Calculated properties

Crystal, Space group, Case, Theory, Result
AuInS, #14, temperature: 300 K, r2SCAN meta-GGA, 50% thermal conductivity accumulation frequency at 100 nm grain size 43 cm⁻¹; 90% thermal conductivity accumulation frequency at 100 nm grain size 101 cm⁻¹
Zn2VO(PO4)2, I4cm, -, r2SCAN+U, first moment of the normalized zinc partial phonon density of states 183 cm⁻¹; first moment of the normalized vanadium partial phonon density of states 340 cm⁻¹; first moment of the normalized phosphorus partial phonon density of states 647 cm⁻¹; first moment of the normalized oxygen partial phonon density of states 502 cm⁻¹